* BiSb3Se4Te2, 2D sheet: DFT (PBEsol) E_vac − E_VBM 5.54 eV
* BeZnO2 in I-42d, (110)-oriented surface, 7.6 Å thick: DFT (PBE) E_vac − E_VBM 6.23 eV